Calculated properties

* cubic Sc3ZrAu4 in Im-3m, No. 229: r2SCAN, with independent particles film k at 248 nm 1.58, n (film, λ = 248 nm) 2.67
* trigonal CaLaSiI3 in P-3m1, No. 164: DFT-r2SCAN V/N 36.6 Å^3/atom